Computed values

| compound | system | functional | remark | lowest of the three H vibrational frequencies with host atoms fixed [cm-1] | middle of the three H normal-mode frequencies in a rigid host [cm-1] | highest of the three local vibrational mode (LVM) frequencies of H in the frozen host [cm-1] |
|---|---|---|---|---|---|---|
| additional H atom in a-Ru50Ta50 | most stable site in one supercell, with Ta atoms at 1.95, 1.98, 1.99 and 2.03 Å | DFT (r2SCAN) | a learned potential made the glass | 1086 | 1189 | 1295 |